Calculated properties

Q: What does GGA-PBE give for ordered MnP0.5As0.5 [Pmn2_1] (-1.5% biaxial strain parallel to (001))?
A: The spin polarisation near the Fermi level is -51.09 % and the largest local magnetic moment (spin contribution) is 1.610 μ_B.

Q: What does GGA-PBE give for HfTi2VS8 [P2/m]?
A: The spin polarisation near the Fermi level is 55.99 % and the largest local magnetic moment (spin contribution) is 1.231 μ_B.